Within DFT (PBE), NaCuS [P4/nmm] (compare: mixture) is found to have a volume in PBE of 17.07 Å³ per atom and a formation energy in PBE of -0.625 eV per atom.

Within r2SCAN+rVV10, Mo5Cs3S10Br3 [Pmn21] is found to have a calculated least direct gap of 1.53 eV.

Within HSEsol, Cu2Si2S5 [P1] is found to have a formation energy of -0.6 eV per atom.

Within DFT (PBE), cadmium orthosilicate [I-42d] is found to have a calculated band gap of 1.6 eV.